Computed values

Mo(110)-(2×1) with 0.5 ML of O in threefold hollow sites, surface Mo atom (bonded to 2 O and 10 Mo, and to I of the adsorbate; 1.1 Å below the adsorbate-free surface's top heavy atom) beside intact adsorbed EtI, coverage 0.89 per nm²
functional: r2SCAN+rVV10
shortest bond length Mo-O: 2.04 Å
longest bond length Mo-O: 2.08 Å
shortest bond length Mo-Mo: 2.60 Å
longest bond length Mo-Mo: 3.18 Å
bond length Mo-I (to the adsorbate): 3.19 Å